{"formula": "monoclinic HfO2", "case": "Lu–Li complex (Lu_{Hf}–Li_{i}), charge +1, spin 1/2, about C1 symmetry, nucleus: O with 3 Hf at 2.05 to 2.15 Å, 2.7 Å from the atom with the most spin", "xc": "r²SCAN on HSE06 geometries", "remark": "in a test radical the isotropic part was over 25% off the all-electron value", "isotropic ¹⁷O hyperfine coupling a [MHz]": -9.31, "axial ¹⁷O hyperfine coupling b (A∥ = a + 2b) [MHz]": -9.90}
{"formula": "monoclinic ZrO2", "sg": "P21/c", "case": "C on O's site next to N on O's site, charge +2, spin 1/2, on the O site with 3 Zr at a mean 2.09 Å and the O site with 3 Zr at a mean 2.09 Å, about C1 symmetry, nucleus: O with 3 Zr at 2.08 to 2.18 Å, 2.64 Å from the atom with the most spin", "xc": "HSE06", "isotropic ¹⁷O hyperfine coupling a [MHz]": -1.29, "axial ¹⁷O hyperfine coupling b (A∥ = a + 2b) [MHz]": -2.33, "quadrupole coupling eQVzz/h of ¹⁷O [MHz]": 0.78, "field-gradient asymmetry η": 0.71, "net spin on the atom (in its Voronoi cell) [electrons]": 0.017, "net p spin on the atom (in its PAW sphere) [electrons]": 0.010}
{"formula": "rutile (TiO2)", "case": "F–F complex (FO–FO), charge 0, spin 1, about C2 symmetry, nucleus: O with 3 Ti at 1.87 to 2.02 Å, 2.02 Å from the atom with the most spin, mean of 2 alike", "xc": "PBEsol on HSE06 geometries", "isotropic ¹⁷O hyperfine coupling a [MHz]": 2.01, "axial ¹⁷O hyperfine coupling b (A∥ = a + 2b) [MHz]": -0.82, "net spin on the atom (in its Voronoi cell) [electrons]": 0.010}
{"formula": "ordered Hf0.5Zr0.5O2", "sg": "Pc, no. 7", "case": "Mn substituting for Hf (MnHf), polar orthorhombic phase, Hf and Zr in alternate (001) planes, charge -1, spin 2, about C1 symmetry, nucleus: O with 2 Zr at 2.07 to 2.17 Å, 1 Hf at 2.15 Å and 1 Mn at 2.44 Å, 2.44 Å from the atom with the most spin", "xc": "PBEsol on HSE06 geometries", "isotropic ¹⁷O hyperfine coupling a [MHz]": -7.05, "axial ¹⁷O hyperfine coupling b (A∥ = a + 2b) [MHz]": -1.87, "quadrupole coupling eQVzz/h of ¹⁷O [MHz]": -1.52, "net spin on the atom (in its Voronoi cell) [electrons]": 0.048}